Calculated properties

SevenNet-l3i5 (machine-learned potential) gives LuLa3O (Pm-3m) a formation energy of -1.12 eV per atom. PET-OMAD-S (machine-learned potential) predicts that HfPd2Cu (P4/mmm) has a formation energy of -0.56 eV per atom.